{"compound": "IrO2", "space_group": "P42/mnm", "method": "DFT-LDA", "density of electronic states g(E) within roughly 0.4 eV on either side of the Fermi level [states/eV per atom]": 0.456}
{"compound": "tetragonal Rh2CuAl", "space_group": "P4/mmm, no. 123", "method": "DFT (PBEsol)", "density of electronic states g(E) within roughly 0.4 eV on either side of the Fermi level [states/eV per atom]": 0.832}